Calculated properties

We ran optB88-vdW on NbTaCN (No. 160) and found that its volume is 11 Å³/atom. When YZrPSe (R3m) is calculated with GGA-PBEsol, the volume is 21 Å³/atom. We ran SCAN+rVV10 on TlAuI2 (C2/m) (-1% uniaxial strain along [001]) and found that its volume is 40 Å³/atom. We ran GGA-PBEsol on AgPdSr₂ (No. 123) and found that its volume is 26 Å³/atom. We ran r2SCAN0 on Be₂CsCl₅ (No. 5) and found that its volume is 26 Å³/atom. We ran vdW-DF2 on Ni₃Pt (No. 166) and found that its volume is 14 Å³/atom. When NaPtPS4 (I4/mcm) (at 1 GPa) is calculated with PET-OMAD-S+D3(BJ) (machine-learned potential), the volume is 20 Å³/atom. When RhRuZrZn (No. 216) is calculated with r2SCAN-L, the volume is 16 Å³/atom. We ran Stillinger-Weber (force field) on ZnHg₂CdS₃Se (No. 6) and found that its volume is 24 Å³/atom. We ran PBEsol0 on BaMgPO4F (C2/c) and found that its volume is 13 Å³/atom. When InAu₂Pd (No. 216) is calculated with r2SCAN-L, the volume is 18 Å³/atom. We ran WC on AgCu2Bi (Pmmn) and found that its volume is 18 Å³/atom. When Ga7PAs4Sb2 (R3m) is calculated with GGA-PBEsol, the volume is 24 Å³/atom. We ran TM on Y3Cu2PdIn3 (P-62m) and found that its volume is 21 Å³/atom. We ran HSE06 hybrid DFT on MnRhPtAl (F-43m) and found that its volume is 14 Å³/atom. When GeIBr₂ (No. 12) is calculated with PET-OMat-S+D3(BJ) (machine-learned potential), the volume is 38 Å³/atom. When ordered W₃Ge₀.₅Si₀.₅ (No. 200) is calculated with HSE06 hybrid DFT, the volume is 15 Å³/atom. We ran r2SCAN+rVV10 on Ag₈SF₆ (No. 148) (+1.5% biaxial strain parallel to (101̄0)) and found that its volume is 16 Å³/atom. When RhCoPd2As2 (P-4m2) is calculated with r2SCAN meta-GGA, the volume is 15 Å³/atom. We ran GGA-PBEsol on ordered Sc₀.₅In₀.₅N (No. 12) and found that its volume is 12 Å³/atom. When HfSc₂SrO₆ (No. 146) is calculated with mBEEF, the volume is 13 Å³/atom. When Pb2CdSn2S5 (R-3m) is calculated with r2SCAN meta-GGA, the volume is 25 Å³/atom. When GaAl₂N₂As (No. 156) is calculated with SCAN, the volume is 14 Å³/atom. When BaO (No. 216) is calculated with PET-OMAD-S (machine-learned potential), the volume is 26 Å³/atom.